Simulation summary

GaAlN2(010) surface (#26), d_slab = 5.5 Å / DFT (r2SCAN) / E_vac − E_VBM 5.95 eV
Sn3SiGe2 (#44) / DFT-PBEsol / V/N 27.9 Å³/atom
manganese phosphide (#62) / SevenNet-0 (machine-learned potential) / enthalpy of formation -0.63 eV atom⁻¹ [measured: formation enthalpy -27 kcal/mol (298 K)]
Co2Al3 (#12) / PET-OMat-S (machine-learned potential) / enthalpy of formation -0.37 eV atom⁻¹
CdZn4O5 (#8), neutral missing Zn atom (VZn) (site 3 of 4), 30 atoms per supercell / DFT-PBE / mean outward NN displacement Δr around the defect 0.274 Å / largest host-atom relaxation distance 0.343 Å
HfZrTiN3(010) surface (#44), d_slab = 4.4 Å / DFT-PBEsol / surface energy per unit area 1.62 J/m2
SrCd2PAs (#99), Ag atom occupying a Cd lattice site (AgCd), 12.5% Ag-doped / DFT-PBEsol / cell parameter a 4.329 Å / lattice parameter c 7.115 Å / doped-site bond distance d_avg, averaged over the 8 nearest neighbours 2.840 Å / change in cell volume per atom -1.386 %
iron(III) oxide (#167), neutral interstitial Li atom (Li_i), 40 atoms per supercell / DFT-PBEsol / largest host-atom relaxation distance 0.161 Å
zinc germanium nitride(010) surface (#14), d_slab = 6.4 Å / DFT (r2SCAN) / E_vac − E_VBM 6.01 eV
zinc-blende HgSe (F-43m), (110) surface, 11.1 Å film / DFT-PBE / calculated lowest direct bandgap 0.288 eV [measured: bulk HgSe (F-43m): band gap 0.0 eV (zero-gap material)]
HfSn5C6 (#157) / DFT-PBEsol (remark: doubtful) / hole effective mass (harmonic mean over directions) 0.434 m_e
SbAs4P3 (#160) / DFT-PBEsol / V/N 20.7 Å³/atom
SrCaSi(010) surface (#62), d_slab = 4.9 Å / DFT-PBEsol / surface energy per unit area 0.60 J/m2
FeNiB(010) surface (#46), d_slab = 10.0 Å / DFT-PBEsol / density of states within about 0.2 eV of the Fermi energy 0.759 states/eV per atom / spin polarization near the Fermi level -48.77 % / maximum local spin moment 2.484 Bohr magnetons
InGaAsBi(11-20) surface (#160), d_slab = 8.8 Å / PET-OMat-S (machine-learned potential) / surface energy per unit area 0.35 J/m2
SnSi4C5 (#8), Ga atom occupying a Sn lattice site (GaSn), 1 out of 5 / DFT-PBEsol / cell parameter a 10.51 Å / length of lattice vector b 3.135 Å / lattice parameter c 7.773 Å / doped-site bond distance d_avg, averaged over the 4 nearest neighbours 2.036 Å / change in cell volume per atom -1.081 %